Simulation summary

Q: What does PBEsol give for VHfSe₄ (P-3m1)?
A: The calculated energy band gap is 0.00 eV.